Simulation summary

triclinic ordered Hf$_{0.5}$Ti$_{0.5}$O$_{2}$ in P$\bar{1}$ by DFT-r2SCAN -> overpotential for water oxidation to O₂ 1.11 V, Gibbs free energy change for converting adsorbed OH to adsorbed O 2.34 eV, Gibbs free energy of OH adsorption 2.13 eV
monoclinic Sr$_{2}$InOsO$_{6}$ in P2$_{1}$/c, face: (0 0 1) by DFT-r2SCAN -> overpotential for water oxidation to O₂ 1.51 V, Gibbs free energy change for converting adsorbed OH to adsorbed O 0.54 eV, Gibbs free energy of OH adsorption -0.22 eV